Compound & Symmetry & System & Functional & Remark & Result \\
\hline
indium monophosphide (InP) & F$\bar{4}$3m & S substituting for P at the P-core Lomer edge dislocation, Burgers vector 1/2⟨110⟩, line along ⟨110⟩, glide plane (001), core structure: 5/7 ring, one defect per 16.7 Å of line & r2SCAN & this method missed its lab check in Si; includes the potential of a charged line, which depends on the cell; the crystal between the cell's cores is strongly sheared & binding energy to the dislocation (positive = attractive) at a Fermi level 0.37 eV above the VBM 0.20 eV; binding energy to the dislocation (positive = attractive) at a Fermi level 0.61 eV above the VBM 0.20 eV \\
SiC & P63mc & Sc on Si's site at the Si core of the basal 90° Shockley partial, 4H polytype, Burgers vector 1/3⟨1-100⟩, line along ⟨11-20⟩, glide plane (0001), core structure: glide set, with the single-period reconstruction, one defect per 12.3 Å of line & r2SCAN & this method missed its lab check in Si; the clean core has a lower form, which was corrected for & binding energy to the dislocation (positive = attractive) at a Fermi level 0.51 eV above the VBM 2.64 eV; binding energy to the dislocation (positive = attractive) at a Fermi level 2.07 eV above the VBM 1.26 eV \\